GGA-PBEsol predicts that Si_Ni substitutional defect at the coincidence-site interface of NiAl(110) and Ta-terminated WC-structured TaN(0001) (interfacial solute density of one atom per 1.51 nm², 13:20 surface cells in coincidence at 16.1°, TaN side strained by 1.5% and -0.6%) (remark: not checked against measurements; an idealized interface, with no sites tried inside the TaN) has a segregation energy from a substitutional site in bulk NiAl (negative if bound) (most stable site) of -1.41 eV.
r²SCAN gives Zr→Al substitution (Zr in place of Al) at the Σ3 (111)[1-10] symmetric tilt GB in CsCl-structure NiAl (solute on the most highly compressed Al site, 0.57 nm² of boundary per solute atom) (remark: not checked against measurements) a segregation energy from a substitutional site in bulk NiAl (negative if bound) of 0.15 eV.
r²SCAN gives Al replacing Ni at the coincidence interface of NiAl(110) with O-terminated α-quartz SiO2(0001) (antisite on the Ni sublattice at 1.3 Å from the interfacial plane, 1.74 nm² per antisite, 15:8 supercell matching, rotation 30°, in-plane strain in SiO2 of 2.9% and 0.8%) (remark: not checked against measurements; an idealized interface, with no sites tried inside the SiO2; the partner has distorted) a segregation energy from a substitutional site in bulk NiAl (negative if bound) of -2.40 eV.
GGA-PBEsol gives Si substituting for Al at the coincidence interface of NiAl(110) with bcc Ta(110) (one solute atom per 0.70 nm², matched at 2:3 surface cells, rotated by 0°, Ta strained by 0.1% and 0.1%) (remark: not checked against measurements; an idealized interface, with no sites tried inside the Ta) a segregation energy from a substitutional site in bulk NiAl (negative if bound) (most stable site) of -0.30 eV.
GGA-PBEsol predicts that P replacing Al at the coincidence interface between NiAl(110) and Ru(0001) (interfacial solute density of one atom per 0.93 nm², 8:15 surface cells in coincidence at 30°, ruthenium layer strained by -0.2% and -2.2%) (remark: not checked against measurements; an idealized interface, with no sites tried inside the Ru) has a segregation energy from a substitutional site in bulk NiAl (negative if bound) (most stable site) of -0.58 eV.
rev-vdW-DF2 gives Si substituting for Al at the coincidence interface of NiAl(110) with two sheets of graphene (interfacial area of 1.04 nm² per solute, 9:20 surface-cell matching, rotated 30°, strains of 0.8% and -1.2% applied to the graphene) (remark: not checked against measurements; an idealized interface, with no sites tried inside the graphene) a segregation energy from a substitutional site in bulk NiAl (negative if bound) (most stable site) of -0.27 eV.
r²SCAN gives S substituting for Ni at the metastable form of the coincidence interface of NiAl(110) with N-terminated wurtzite AlN(000-1) (interfacial solute density of one atom per 0.93 nm², 8:11 surface cells in coincidence at 12.4°, AlN side strained by 3.7% and -2.7%) (remark: not checked against measurements; an idealized interface, with no sites tried inside the AlN; the clean interface may be only metastable; a lower, rearranged form isn't counted) a segregation energy from a substitutional site in bulk NiAl (negative if bound) (most stable site) of -2.87 eV.
r²SCAN gives P substituting for Ni at the coincidence interface of NiAl(110) with Si-terminated 3C-SiC(111) (substituting for Ni 1.1 Å from the interface plane, one solute atom per 1.16 nm², matched at 10:14 surface cells, rotated by 10.9°, SiC strained by 1.4% and -0.6%) (remark: not checked against measurements; an idealized interface, with no sites tried inside the SiC) a segregation energy from a substitutional site in bulk NiAl (negative if bound) of -1.25 eV.